Calculated properties

compound & symmetry & functional & strongest infrared line [cm-1] & strongest infrared line's intensity [km/mol] & total infrared intensity [km/mol] & highest polar longitudinal frequency [cm-1] \\
\hline
rhombohedral Cr2BaRb2O8 & R-3m, no. 166 & r2SCAN & 909 & 3333 & 5315 & 984 \\
1T-zirconium(IV) sulfide & - & r²SCAN+rVV10 and r²SCAN & 163 & 2357 & 2459 & 350 \\
monoclinic LaKGeSe4 & P2_1, no. 4 & r²SCAN+rVV10 and r²SCAN & 301 & 162 & 1147 & 315 \\
monoclinic MgAlO5P & P2_1/c, no. 14 & r2SCAN & 1134 & 822 & 5451 & 1246 \\
triclinic BaP8 & P-1, no. 2 & r2SCAN & 451 & 81.5 & 681 & 473 \\
hexagonal TlV3O12Se2 & P6_3, no. 173 & r2SCAN & 742 & 7437 & 20797 & 970 \\
rhombohedral BaCa2P2O8 & R-3, no. 148 & r2SCAN & 976 & 3539 & 8520 & 1118 \\
monoclinic WCoGdNaO6 & P2_1, no. 4 & r²SCAN+U and HSE06 & 357 & 974 & 9513 & 886 \\
cubic Zn3MgS4 & P-43m, no. 215 & r2SCAN & 278 & 1608 & 2409 & 396 \\
monoclinic Cs3PuO4(OH)2·3H2O & C2/c, no. 15 & r²SCAN and HSE06 & 3105 & 4606 & 16729 & 3716 \\
triclinic Ca(H2PO4)2·H2O & P-1, no. 2 & r²SCAN+rVV10 and r²SCAN & 2811 & 3855 & 21478 & 3583 \\
CaCN2 & R-3m & r2SCAN & 2070 & 3175 & 4283 & 2221 \\
La2GeMoO8 & I-4 & r2SCAN & 780 & 3445 & 11005 & 884 \\
tetragonal TaTiScO6 & P4_2nm, no. 102 & r2SCAN & 184 & 5720 & 16800 & 813 \\
orthorhombic perovskite OsNaO3 & - & r²SCAN and HSE06 & 600 & 2407 & 11277 & 829 \\
monoclinic CdNaSbS3 & C2/c, no. 15 & r2SCAN & 284 & 383 & 2192 & 342 \\
Na3AuS2 & R-3c & r2SCAN & 204 & 385 & 1072 & 380 \\
orthorhombic Zn3Cs4F10 & Cmce, no. 64 & r2SCAN & 332 & 316 & 3100 & 477 \\
AuAlSe2 & Ibam & r²SCAN+rVV10 and r²SCAN & 335 & 429 & 861 & 382 \\
PbTi3O7 & P21/m & r2SCAN & 411 & 2836 & 20931 & 906 \\
orthorhombic HfLa2O5 & Pnma, no. 62 & r2SCAN & 283 & 1586 & 8042 & 659 \\
SrPdRhO6 & P312 & r²SCAN and HSE06 & 501 & 4663 & 8793 & 642 \\
MgCdO2 & R3m & r2SCAN & 378 & 822 & 2066 & 651 \\
Rb3In(IO3)6 & P-1 & r2SCAN & 676 & 2558 & 14887 & 829 \\